Ga3N2As (P3m1), on the lattice of Ga3N2P by PBE → calculated bandgap 0.00 eV